DFT results

Formula; Theory; Remark; Result
monolayer Bi2Te3 on Au(100); r²SCAN+rVV10; -; "unrelaxed work of adhesion 0.862 J/m2; height of the monolayer above the substrate surface 2.54 angstrom; contact work function 5.18 eV; ΔE_vac on adding the sheet -0.686 eV"
R-3m RbLaO2(10-14) on P63mc GaN(11-20); r²SCAN+rVV10 with HSE06 band edges; -; "valence band step from GaN to RbLaO2 -1.07 eV; conduction band step from GaN to RbLaO2 0.474 eV"
CuInSe2(110)/cubic GeTe(110); r²SCAN+rVV10; -; "work of separation W_sep 0.664 J/m2; minimum interfacial distance 2.69 angstrom; interface dipole potential 0.187 eV"
MnIr(110)/CdBr2(0001) [4H polytype] interface; r²SCAN+rVV10 with HSE06 band edges; this method failed a lab check: a barrier's change between two metals on one substrate; "ΦBn 0.183 eV; ΦBp 3.70 eV"
Y2SiO5(11-1)/RuAl2(001); r²SCAN+rVV10; -; "work of separation W_sep 1.22 J/m2; minimum interfacial distance 1.82 angstrom; interface dipole potential -1.72 eV"
junction between HgMgTe (Hg fraction 0.6875) and CdMgTe (Cd fraction 0.25), pseudomorphic on CdTe(110); HSE06 + SOC; -; "conduction band step from Hg0.6875Mg0.3125Te to Cd0.25Mg0.75Te 1.25 eV; valence band step from Cd0.25Mg0.75Te to Hg0.6875Mg0.3125Te 0.627 eV; calculated band gap Eg of Hg0.6875Mg0.3125Te 0.521 eV; calculated band gap Eg of Cd0.25Mg0.75Te 2.40 eV"
KO(010) on top of BaSnO3(100); r²SCAN+rVV10 with HSE06 band edges; -; "valence band step from BaSnO3 to KO 1.14 eV; conduction band step from BaSnO3 to KO 2.79 eV"
La2Zr2O7(110)/GaAs(110); r²SCAN+rVV10; -; "work of separation W_sep 0.822 J/m2; minimum interfacial distance 1.90 angstrom; interface dipole potential -1.84 eV"